- HfO2/SiO2 dielectric stack on the (001) surface of Si0.75Ge0.25 constrained in plane to the Si lattice constant, Si atom (bonded to 2 Si at 2.33 to 2.34 Å, 1 Al at 2.37 Å and 1 Ge at 2.44 Å; bonded to the added Al; 1.7 Å into the Si0.75Ge0.25 from the Si0.75Ge0.25/SiO2 interface at the channel's upper face) at a Si dangling bond (backed by one Ge, one O and one Si) with Al in place of the Si (charge 0; 0.7 Å into the Si0.75Ge0.25 from the Si0.75Ge0.25/SiO2 interface at the channel's upper face) in a stack: PBEsol ΔSCF on HSE06 geometries (remark: atoms' shifts narrowly missed their lab check; one small model of the interface; the alloy is an ordered stand-in; the frozen core made Si's shifts 12% too large in test molecules) Si 2p core-level shift (CLS) from the mean binding energy inside the Si0.75Ge0.25 in the absence of the defect -0.38 eV, initial-state component of the Si 2p binding-energy shift, referenced to the average peak position inside the pristine Si0.75Ge0.25 -0.45 eV, final-state contribution to the Si 2p binding-energy shift relative to the mean line inside defect-free Si0.75Ge0.25 0.07 eV
- α-cristobalite SiO2(101) surface with 4.9 single silanol groups per nm², band of the Si-O stretch of OH bonded to Si (mixed with the motion of the slab's own bonds; the higher in wavenumber of 2 such; 2 modes per cell) at the reacting site after the step O-H* + SiMe3(NC4H8) → O-SiMe2(NC4H8)* + CH4, 1.6 nm² surface cell: DFT (PBEsol) (remark: not checked against measurements; the product may have lower forms; rough, from few k-points) per-cell infrared absorption intensity summed over x and y in the surface plane 180 km/mol
- CO on the (110) surface of molybdenum precovered with 6.2 iodine atoms per nm², supercell area of 1.12 nm²: r2SCAN+rVV10//rev-vdW-DF2 (remark: the same calculation in rev-vdW-DF2 missed its lab check on clean surfaces) adsorbate binding energy (negative = attractive) -1.85 eV, change in adsorption energy relative to the clean surface (positive = weaker binding) 0.32 eV
- Co (Fm-3m), kink in the A step (close-packed, with a square microfacet) on the (111) surface, unreconstructed, from the vicinal (659) surface with kinks 8.6 Å apart and terraces 8.1 Å wide: r2SCAN+rVV10 on rescaled PBEsol geometries (remark: this method missed its lab check) formation energy per kink 203 meV, average thermal kink spacing estimated at 25 °C for non-interacting kinks 330 nm, average thermal kink spacing estimated at 200 °C for non-interacting kinks 18 nm, average thermal kink spacing estimated at 400 °C for non-interacting kinks 4.3 nm
- interstitial H in amorphous Sn-Zn-O with an Sn/Zn atomic ratio of 1/2: HSE06 (relaxed in HSE06) (remark: a learned potential made the glass; not checked against measurements; the RPA puts such levels lower in energy) standard deviation σ over samples of the transition energy level ε(+1/-1), based on the energetically preferred site of each charge state, with q = -1 limited to hydride geometries 0.09 eV
- O vacancy with added 2 H near the interface of SiO2 on Si(001) (model 3), Si side of interface 1, d = 0.3 Å: hybrid DFT (HSE06) (remark: one site in one model; not checked against measurements) Eb relative to 2 free H atoms (positive if bound), at fixed charge q = 0 4.95 eV, energy released on binding 2 free H atoms, EF = E_VBM of Si 4.95 eV, E_bind (positive = bound) referenced to 2 H atoms in vacuum, EF = (E_VBM + E_CBM)/2 of Si 4.95 eV, binding energy of 2 H atoms with respect to free atoms, positive for bound, Fermi level at the Si conduction-band edge 4.95 eV
- GaAl7N8 (Cm), vanadium (V, which isn't a vacancy) on Ga's site, an ordered alloy: r2SCAN with HSE06 band edges (remark: this method missed its lab check on levels) 0–0 transition energy for electron capture starting from charge state +1 2.67 eV, reorganisation energy λ for electron capture by a centre of charge +1 0.72 eV, mean phonon energy ħω for electron capture at q = +1 92 meV, lower-bound estimate of the Huang–Rhys parameter S for electron trapping in charge state +1 7.9, classical electron capture barrier for charge state +1 1.31 eV, spectral width of the emission at T = 300 K (e⁻ capture, initial q = +1) 0.62 eV
- freestanding rutile-type GeO2 (P42/mnm) nanosheet with (110) faces and a thickness of 6 cation layers, 2×1 cell, bare, 2 Al_Ge + 1 V_O per 36 Å² cell, dopants in the second cation layer: r2SCAN on r2SCAN+rVV10 geometries (remark: the same calculation in r2SCAN+rVV10 missed its lab check) ΔE_seg vs. mid-slab site (< 0 if segregation is favored) -0.155 eV per Al